Calculated properties

rev-vdW-DF2 run on inward migration of atomic hydrogen at the (100) surface of iridium, 1.7 H/nm², most stable site at depth ≤ 2.15 Å → most stable site at 2.15–4.3 Å depth (remark: the real surface reconstructs, unlike this one) finished: E_a (overall, without ZPE) = 0.28 eV, zero-point vibrational energy (ZPVE) correction to the barrier height = 0.08 eV, pre-exp. factor (300 °C) = 5.8e+12 s⁻¹